DFT results

According to DFT-r2SCAN, amorphous indium gallium oxide (3:1 In:Ga) with one O replaced by F (charge +1, as a fluoride ion, with F bonded to Ga at 2.11 Å, In at 2.23 Å, In at 2.46 Å) (remark: a learned potential made the glass) has a highest harmonic wavenumber of the defect's atoms, with the host held of 321 cm-1 and a Bader charge of that F of -0.82 e.

At the harmonic transition-state theory on r2SCAN+rVV10//rev-vdW-DF2 level, H2* dissociation to 2 H* on Ir(111) pre-covered with 23.3 B atoms/nm² (1.03 nm² cell) (remark: the same calculation in rev-vdW-DF2 missed its lab check on clean surfaces' barriers; the search may have missed a lower arrangement of the layer) shows a log10 of the forward rate constant in s⁻¹ (200 °C) of 7.4, a log10 of the forward rate constant in s⁻¹ (300 °C) of 7.9, a log10 of the forward rate constant in s⁻¹ (400 °C) of 8.2, a log10 of the backward rate constant in s⁻¹ (300 °C, per site at unit coverages) of 0.6 and a log10 of the reaction probability per collision from the gas (300 °C) of -3.5.

At the rev-vdW-DF2 level, Br2 adsorbed on bare W(110) (coverage 0.88 per nm², reacted: split into 2 × Br (on W), 1 Br-Br bond opened) shows a shortest bond from adsorbate Br to surface W of 2.64 Å.

According to r2SCAN-D4//ωB97X-D3(BJ), the gas-phase dissociation LaMeCl2 → LaCl2 + CH3 (remark: not checked against measurements) has a bond dissociation energy at 0 K of 2.56 eV.

According to DFT (LDA), Ca/Si co-doped zinc-blende AlN (4.17% Ca and 4.17% Si, as fractions of cation sites) (stress-free, one quasi-random Al44Ca2Si2N48 cell) (remark: not checked against measurements) has a lattice constant a of 4.367 Å.

According to rev-vdW-DF2//r2SCAN+rVV10, the reaction Hf(NMe2)4 → C8H23HfN4* + H* (by C-H scission; Hf(NMe2)4 = tetrakis(dimethylamido)hafnium) at a full inhibitor layer of trimethoxy(propyl)silane (bound by Si(nPr)(OMe)3 → SiC6H15O3* + ½ H2; 1.8 per nm²), less one molecule per cell, on bare Pt(111) surface (1.67 nm² cell) (remark: not checked against measurements) has a transition-state energy (relative to the separated reactants) of -1.89 eV, an activation barrier (from the adsorbed state) of 0.84 eV, a shift of the transition-state energy by the inhibitor (inhibited less uninhibited surface, each at its best site) of 0.87 eV and a reaction energy (from the separated reactants to the adsorbed products) of -2.71 eV.

At the r2SCAN+rVV10//rev-vdW-DF2 level, the reaction Ru(CH3)Cl3* + H* → RuCl3* + CH4* on Ru(0001) (remark: this method puts whole depositions too far uphill) shows a reaction energy (each species adsorbed separately) of 0.83 eV.

According to rev-vdW-DF2, incoming C atom adsorbed on Mo(110) with 6.2 O per nm² already on the surface (1.12 nm² cell) (remark: the layer rearranges into a higher form than its reference, and a lower one may exist) has a shortest bond from adsorbate C to surface Mo of 1.99 Å.

According to ωB97M-V//r2SCAN+rVV10, HfCl4 adsorbed on a full inhibitor layer of (dimethylamino)trimethylsilane (bound by SiMe3(NMe2) + H* → SiC3H9* + C2H7N; 2.5 per nm²) on a-HfO2 with an OH site density of 6.7 sites/nm² (1.19 nm² cell) (remark: not checked against measurements; one patch of a glass that a learned potential made) has a molecular adsorption energy (negative if bound) of -1.58 eV.

At the ωB97X-D3(BJ) level, gaseous Mo(EtCp)2H2⁺ (doublet, cation of: bis(ethylcyclopentadienyl)dihydridomolybdenum) shows a zero-point energy of 8.224 eV.

At the r2SCAN on r2SCAN+rVV10 geometries level, a free-standing (101) film of 6 cation layers cut from tetragonal (P42/nmc) Hf0.5Zr0.5O2 (indexed on a 3.6 × 3.6 × 5.2 Å cell, Hf and Zr in alternate planes, bare, doped with 2 Y for Hf and 1 O vacancy per 45 Å² cell, dopants in the outermost cation layer) (remark: not checked against measurements; the doped film is only metastable) shows a solution energy (taking up bixbyite Y2O3 and giving off monoclinic HfO2) of -0.852 eV per Y and a change on doping in the vacuum-level step (face near the dopants minus far face) of -0.12 eV.

According to PBEsol on r2SCAN+rVV10 geometries, the perovskite phase of SrHfO3 (stress-free, space group Pnma, pseudocubic axes a ≤ b ≤ c) (remark: this method missed its lab check) has an optical permittivity along a of 4.42, an optical permittivity along b of 4.45 and an optical permittivity along c of 4.45.

According to HSE06-D3//r2SCAN+rVV10, SiH3(NMe2) adsorbed on bare β-Si3N4(0001) (coverage 0.67 per nm², reacted: split into SiC2H8N (on N and Si) and H (on Si), 1 Si-H bond opened) (remark: not checked against measurements; the surface is metastable, as it has a lower form; other products may be lower) has a reactive adsorption energy from the gas (negative if exothermic) of -5.85 eV.

At the optB86b-vdW on r2SCAN geometries level, interstitial Co in MoP (P-6m2) (remark: not checked against measurements) shows a solution energy (against bulk Co) of 2.31 eV.

At the RPBE + transition-state theory with r2SCAN vibrations level, the Al_i defect in CuAl (C2/m) (cell with β = 125°) (remark: the same calculation in r2SCAN missed its lab check on diffusion in compounds; its lowest form is Al on Cu's site plus Cu interstitial; the path runs obliquely to this direction) shows a log10 of the defect's own diffusion coefficient in cm²/s at 300 °C (along a) of -10.2.

According to ωB97M-V/SMD//B3LYP-D4, aqueous-phase oxidation of SiF3-H at the Si-H bond by the HO2⁻ anion (3 further explicit waters, etchant at 1 mol/L, multistep oxidation) (remark: this method missed its lab check; probably too high, as this functional overestimates saddles with a long O-O bond) has a Gibbs energy barrier at 25 °C (largest rise from the reactants or any minimum reached first, even off the path) of 86.6 kJ/mol and a log10 of the Eyring rate per bond in s⁻¹ (25 °C, 1 mol/L of etchant) of -2.4.

At the DFT-HSE06 level, the N_O defect in θ-Al2O3 (C2/m) (in its lowest form at each charge) (remark: not checked against measurements) shows a relaxation volume (charge +1, Fermi level at the valence band top) of 3.9 Å³, a relaxation volume (charge +1, Fermi level at the conduction band bottom) of 11.2 Å³, a slope of the formation energy with tensile biaxial strain in the (001) plane (charge +1, Fermi level at the valence band top) of -230 meV/% and a slope of the formation energy with tensile strain under uniaxial stress along [100] (charge +1, Fermi level at the valence band top) of -133 meV/%.

According to r2SCAN+rVV10//rev-vdW-DF2, the reaction Al(C2H5)3* + ScCp2Cl* → Al(C2H5)3Cl* + ScCp2* on Al/Sc-terminated Al3Sc(111) (remark: the same calculation in rev-vdW-DF2 missed its lab check) has an activation barrier from the separately adsorbed reactants of 0.87 eV.

According to rev-vdW-DF2, HCl* on γ-TiAl(110) with Al termination has a Cl-H bond length within the adsorbate of 1.32 Å.

At the transition-state theory with Eckart tunneling on r2SCAN-D4//ωB97X-D3(BJ) level, the gas-phase oxidative addition Ru(chd)(CO)2 + H2 → RuH2(chd)(CO)2 (chd: 1,3-cyclohexadiene) (remark: the same calculation in ωB97M-V missed its lab check on rates; in ωB97M-V at 300 °C it's limited by collisions, so only an upper bound; a lower saddle may exist; overstated, as the saddle lies below the reactants; may be far slower at low pressure) shows a log10 of the rate constant in cm³ molecule⁻¹ s⁻¹ (100 °C, high-pressure limit) of -8.8, a log10 of the rate constant in cm³ molecule⁻¹ s⁻¹ (200 °C, high-pressure limit) of -8.8, a log10 of the rate constant in cm³ molecule⁻¹ s⁻¹ (300 °C, high-pressure limit) of -9.0 and a log10 of the rate constant in cm³ molecule⁻¹ s⁻¹ (400 °C, high-pressure limit) of -9.3.

According to ωB97M-V//ωB97X-D3(BJ), the reaction GaH2(NH2)(g) + e⁻ → GaH2(g) + NH2⁺(g) + 2e⁻ (remark: not checked against measurements) has a thermochemical threshold energy at 0 K of 15.07 eV.

According to LAK on r2SCAN geometries, an In atom (bonded to 5 O and 1 H; to 6 O without the defect; 2.04 Å from the defect) at an O vacancy holding one H (charge +1; as H on metal; the missing O was bonded to 1 In, 1 Ga and 1 Zn; nearest metals Zn at 1.7 Å, In at 2.1 Å, Ga at 2.5 Å, Ga at 3.0 Å and Zn at 3.6 Å) in a-In–Ga–Zn–O with cation ratio In:Ga:Zn = 2:1:1 (remark: such values missed their lab check, which had only other elements; a learned potential made the glass; includes a lasting rearrangement of the glass) has a quadrupole coupling C_Q of ¹¹⁵In of -133 MHz.

According to rev-vdW-DF2//r2SCAN+rVV10, the reaction O-HfI3* + H2O + H2O → O-HfI2(OH)* + HI + H2O (co-reactant's ligand exchange; following O-H* + HfI4 → O-HfI3* + HI; the grafted Hf is bonded to one O and one OH of the surface) on SiO2(101) surface (α-cristobalite) bearing 4.9 OH/nm² as single silanols (1.63 nm² cell) (remark: not checked against measurements) has a co-adsorption energy of both molecules before reaction (negative if bound) of -1.64 eV and a reaction energy (from the separated reactants to the separated products) of 0.03 eV.

According to DFT (LDA), monoclinic (P21/c) Hf0.5Zr0.5O2 with Y on 12.5% and Ti on 6.25% of cation sites and compensating vacancies on 3.12% of O sites (stress-free, one quasi-random Hf13Zr13Y4Ti2O62 cell) (remark: not checked against measurements) has a mean optical permittivity of 5.06.

At the DFT-r2SCAN level, NiAl (Pm-3m) (under a constant hydrostatic pressure of 4 GPa, in tension along [111], other stresses relaxed, stress and strain counted from the hydrostatic state) shows a distance between the Ni-Al neighbours that the load stretches most (at 12.5% tensile strain) of 2.767 Å.

According to DFT-r2SCAN, fcc-Rh(100) + 1 O adatom/cell (116 Å² surface cell) (remark: not checked against measurements) has a fraction of reflected electrons that keep their in-plane wavevector of 0.75 and a fraction of electrons reflected into another band of 0.33.

According to r2SCAN-D4//rev-vdW-DF2, solid Hf(C13H14Si)(NMe2)2 (C13H14Si has SMILES c1c[cH-]c([Si]2(c3cc[cH-]c3)CCC2)c1) (molecular crystal, space group P-1, 2 formula units per primitive cell, hypothetical packing copied from the Zr analogue) (remark: the same calculation in rev-vdW-DF2 missed its lab check on differences between like compounds) has a static sublimation energy (no vibrations) of 108.9 kJ/mol, a sublimation enthalpy at 298 K (estimated as the static energy minus 2RT) of 104.0 kJ/mol and a D4 dispersion part of the static sublimation energy of 76.9 kJ/mol.

According to HSE06 ΔSCF on r2SCAN geometries, an O atom (neighbours Ga at 1.90 Å (which has 5 O), Zn at 1.98 Å (4 O), Zn at 2.05 Å (4 O), In at 2.19 Å (5 O)) in amorphous InGaZnO4 quenched at 270 K/ps (defect-free, quenched sample 1) (remark: not checked against measurements; a learned potential made the glass) has a core-level O 1s binding-energy shift (relative to its element's mean in the defect-free film) of 0.01 eV.

At the RPBE//rev-vdW-DF2 level, Ti(N(CH3)2)2(NH) adsorbed on N/Ti-terminated TiN(100) (remark: the same calculation in rev-vdW-DF2 missed its lab check) shows a formation energy (against Ti(s), CH4(g), NH3(g) and H2(g)) of 3.27 eV.

At the HSE06-D3(BJ) on r2SCAN+rVV10 geometries level, one CO2 molecule on free-standing monolayer h-BN with a six-atom hole (one ring) whose 6 rim atoms each carry one H (in its physisorption well) (remark: the molecule can also react with the sheet) shows a calculated gap between the filled and empty levels at Γ (in a periodic sheet of 72 atoms) of 5.58 eV.

At the r2SCAN+rVV10 level, w-Al0.67Sc0.33N:La with La at 8.33% of cation sites ((0001) film at +1% biaxial strain, one quasi-random Al28Sc16La4N48 cell) (remark: not checked against measurements) shows a lattice constant a of 3.363 Å and a lattice constant c of 5.039 Å.

According to ωB97M-V//ωB97X-D3(BJ), electron-impact dissociative attachment of SnH2 gas forming SnH and H⁻ (remark: not checked against measurements) has a thermochemical threshold energy at 0 K of 1.82 eV.